Calculated properties

Within DFT-r2SCAN, Sc3In2GaN6 (C2/m) is found to have an electron effective mass m* of 0.13 mₑ. Within SevenNet-0 (machine-learned potential), a neutral C vacancy (site 5 of 5) in TiWZr3C5 (No. 160) (pure-element reservoirs, 30-atom supercell) is found to have a formation energy E_f of 0.36 eV. Zn substituting for Ga (site 7 of 8) in Ga2TeSe (P3m1) (3.12% Zn) was studied in PBE+D3(BJ) (remark: doubtful: the moment doesn't fit the electron count, so bands are partly filled on this k-mesh), where its theoretical electronic gap between occupied and empty levels equals 0.000 eV. In4BP5 (No. 8) was studied in DFT-r2SCAN, where its V/N equals 22.4 Å^3/atom. The (101) surface of Mn2B (I4/mcm) (4.8 Å film) was studied in DFT-r2SCAN (remark: doubtful), where its electronic DOS in a window of about ±0.2 eV centered on the Fermi energy equals 1.219 states/eV per atom. N substituting for O (site 3 of 4) in Ge3SiO8 (P2/m) (6.25% N) was studied in DFT-PBE, where its a-axis lattice constant equals 4.437 Å, its unit cell dimension b equals 2.860 Å, its unit-cell parameter c equals 8.891 Å, its ⟨dNN⟩ (dopant site, 3-fold coordination) equals 1.892 Å and its relative change in volume per atom equals 0.924 %. Al replacing Ge in alpha-quartz germanium oxide (dopant: Al, 11.1%) was studied in DFT-PBEsol, where its theoretical max. energy gap near EF equals 3.276 eV and its theoretical electronic gap between occupied and empty levels equals 0.047 eV. In experiments on undoped GeO2 (hexagonal, quartz type, P3121), the band gap is 6.6 eV. A 2D sheet of AlB3N4 was studied in r2SCAN+D4 (remark: doubtful: it includes the strain energy of another functional's geometry), where its enthalpy of mixing from the two-dimensional end members BN and AlN of the same structure type equals 272.6 meV per atom. Within PBE+D3(BJ), a sheet of WMoO4 (Cm) (5 layers) is found to have an ionization potential of 6.20 eV. the rock-salt NaCl(110) surface (15.8 Å thin film) was studied in DFT-PBEsol, where its average nearest-neighbor distance equals 2.755 Å, its film thickness measured between the outermost atomic centers equals 13.90 Å and its shortest interatomic distance equals 2.693 Å. Within PET-OMat-S (machine-learned potential), a neutral C vacancy in Nb2TaCN2 (No. 71) (pure-element reservoirs, 30-atom supercell) is found to have a formation energy E_f of 0.55 eV. Within DFT-r2SCAN, a neutral N vacancy (next to 3 Si) in ZrSi5N8 (No. 82) (28-atom supercell) is found to have an average outward movement of the atoms coordinating the defect site of 0.014 Å and a largest host-atom relaxation distance of 0.193 Å. Within PBE0, SnHfS2Se2 (No. 5) is found to have a theoretical band gap of 2.72 eV. ordered In0.5Ga0.5N (No. 156) was studied in DFT-PBEsol, where its a-axis lattice constant equals 3.354 Å, its unit-cell parameter c equals 5.499 Å, its density ρ equals 6.590 g/cc, its average nearest-neighbor distance equals 1.993 Å and its mean nearest-neighbour (NN) distance of gallium for a coordination number of 4 equals 1.998 Å. Within DFT-PBE, zirconium oxide (ZrO2) (No. 137) (remark: doubtful) is found to have a mh* (harmonic average over directions) of 1.528 mₑ. Within HSE06@PBE, the (11-20) surface plane of silver bismuth disulfide (AgBiS2) (No. 166) (8.0 Å thin film) is found to have an ionization potential of 5.16 eV. Within DFT-PBEsol, the (0001) surface of 4H-Au (P63/mmc) (16.7 Å film) is found to have an electronic DOS in a window of about ±0.2 eV centered on the Fermi energy of 0.313 states/eV per atom. praseodymium (Pr) (No. 225) was studied in revPBE, where its electronic DOS in a window of about ±0.2 eV centered on the Fermi energy equals 6.014 states/eV per atom, its mean carrier speed at the Fermi energy equals 1.511 10⁵ m/s, its spin polarization ratio near the Fermi energy equals 67.83 % and its maximum spin magnetic moment on a single atom equals 1.745 Bohr magnetons. Measurements on Pr (α-dcph, P63/mmc) find an ordered moment of 0.36 μB (for Pr). lithium hydride (LiH) (No. 225) was studied in r2SCAN+D3(BJ)-ATM, where its highest phonon frequency at q = 0 for the cell used in the calculation equals 1091 cm-1. A 2D sheet of rhombohedral molybdenum(IV) sulfide (2-layer-thick film) was studied in DFT (LDA) (remark: doubtful), where its electron affinity (EA) equals 4.43 eV. Experiment gives MoS2 (P63/mmc) an electron affinity of 4 eV. Within DFT-PBE, Zn replacing In in ordered Sc0.75In0.25N (No. 47) (on 1 of 4 sublattice sites) is found to have a theoretical electronic gap between occupied and empty levels of 0.000 eV. Within SevenNet-0 (machine-learned potential), the Cu2SrAs2(100) surface (No. 139) (8.3 Å thin film) is found to have a surface formation energy of 0.56 J/m². Ga substituting for Mg in MgZnO2 (P-6m2) (1 in 8) was studied in DFT-PBEsol, where its a-axis lattice constant equals 3.479 Å, its unit-cell parameter c equals 4.322 Å, its ⟨dNN⟩ (dopant site, 5-fold coordination) equals 1.989 Å and its relative change in volume per atom equals 1.193 %. The (110) surface plane of silicon dioxide (SiO2) (No. 82) (12.3 Å thin film) was studied in DFT (LDA), where its average nearest-neighbor distance equals 1.600 Å, its film thickness measured between the outermost atomic centers equals 11.05 Å and its shortest interatomic distance equals 1.522 Å.